Computed values

1. PtSn2 (No. 58): r²SCAN+D3(BJ)+SOC electronic density of states near the Fermi level (within about 0.2 eV) 0.476 states/eV per atom
2. Hf3NbCN2 (No. 107): SG4 electronic density of states near the Fermi level (within about 0.2 eV) 0.364 states/eV per atom
3. delafossite PdCoO2 (No. 166), external pressure of 5 GPa: TM electronic density of states near the Fermi level (within about 0.2 eV) 0.127 states/eV per atom
4. NiSn2 (No. 166), at the lattice parameters of AuSn2: MS2 electronic density of states near the Fermi level (within about 0.2 eV) 0.540 states/eV per atom
5. ScAgZnSn (No. 47): r2SCAN electronic density of states near the Fermi level (within about 0.2 eV) 0.460 states/eV per atom, average vF 6.510 10⁵ m/s, direction-averaged Drude plasma frequency 5.660 eV, mean ρ0 × λ over crystal directions 11.59 10⁻¹⁶ Ω m²
6. CaIr2SiSn (No. 107): HSE06 electronic density of states near the Fermi level (within about 0.2 eV) 0.223 states/eV per atom, shear modulus (VRH average) 73.46 GPa, Young's modulus E in the Hill approximation 183.8 GPa, elastic tensor component C11 243.1 GPa, elastic tensor component C12 89.80 GPa, elastic tensor component C13 73.15 GPa
7. NbTi2C2 (No. 166): HISS electronic density of states near the Fermi level (within about 0.2 eV) 0.559 states/eV per atom
8. tantalum trialuminide (TaAl3) (No. 123): HSE06 (remark: doubtful) electronic density of states near the Fermi level (within about 0.2 eV) 0.304 states/eV per atom
9. TaSe2 (R-3m), +3% biaxial strain in the (0001) plane, other dimensions held: LDA+SOC electronic density of states near the Fermi level (within about 0.2 eV) 0.669 states/eV per atom, average vF 4.098 10⁵ m/s
10. PdCuSi2 (P4/mmm): SCAN+rVV10 electronic density of states near the Fermi level (within about 0.2 eV) 0.376 states/eV per atom
11. Ag2Au (No. 63): HSE06 electronic density of states near the Fermi level (within about 0.2 eV) 0.236 states/eV per atom
12. Ti2NbIn (No. 123): WC electronic density of states near the Fermi level (within about 0.2 eV) 0.995 states/eV per atom, average vF 3.225 10⁵ m/s
13. Ga2SbS4 (No. 87), biaxially strained by +2.4% in the (001) plane, cell otherwise fixed: r2SCAN (remark: doubtful: a missing or small moment may come from starting with too little spin, or none) electronic density of states near the Fermi level (within about 0.2 eV) 0.693 states/eV per atom
14. Ba2SrCaSb2 (P-4m2): r²SCAN+SOC (remark: doubtful: the average over energy may be far from the value at the Fermi level itself, and can even change the other way) electronic density of states near the Fermi level (within about 0.2 eV) 1.563 states/eV per atom
15. HgGaSSe (No. 160): r²SCAN+D3(BJ) electronic density of states near the Fermi level (within about 0.2 eV) 0.555 states/eV per atom
16. NbAu5 (Cmmm): HSE06 (remark: doubtful: the average over energy may be far from the value at the Fermi level itself, and can even change the other way) electronic density of states near the Fermi level (within about 0.2 eV) 0.618 states/eV per atom
17. NbIr2Ga (No. 139): HSE06 electronic density of states near the Fermi level (within about 0.2 eV) 0.118 states/eV per atom
18. PdCuZn2 (No. 123): r2SCAN electronic density of states near the Fermi level (within about 0.2 eV) 0.305 states/eV per atom, average vF 9.107 10⁵ m/s, direction-averaged Drude plasma frequency 8.148 eV, bare in-plane plasma frequency ωp,ab 8.052 eV, Drude plasma frequency for light polarized along c 8.337 eV, mean ρ0 × λ over crystal directions 8.059 10⁻¹⁶ Ω m²
19. Ta2PtAl3 (No. 156): BLYP electronic density of states near the Fermi level (within about 0.2 eV) 0.754 states/eV per atom
20. InSbSe4 (No. 12): optB88-vdW electronic density of states near the Fermi level (within about 0.2 eV) 0.492 states/eV per atom, shear modulus (VRH average) 13.21 GPa, Young's modulus E in the Hill approximation 35.93 GPa, Poisson's ratio from the Hill-averaged bulk and shear moduli 0.359, polycrystalline P-wave velocity 3.216 km s⁻¹, transverse elastic wave velocity in the polycrystal 1.507 km s⁻¹
21. Cu2Ga2S5 (No. 164): r2SCAN electronic density of states near the Fermi level (within about 0.2 eV) 0.464 states/eV per atom
22. Nb5In (No. 123), biaxially strained by +3.6% in the (001) plane, cell otherwise fixed: r2SCAN electronic density of states near the Fermi level (within about 0.2 eV) 0.805 states/eV per atom, strain energy Es 51.75 meV atom⁻¹, avg. in-plane stress (+ = tension) 11.35 GPa
23. ZrSnSe2Te2 (No. 156): r²SCAN+rVV10+SOC electronic density of states near the Fermi level (within about 0.2 eV) 0.154 states/eV per atom
24. ordered Ti0.75Zr0.25C (No. 187): r2SCAN electronic density of states near the Fermi level (within about 0.2 eV) 0.140 states/eV per atom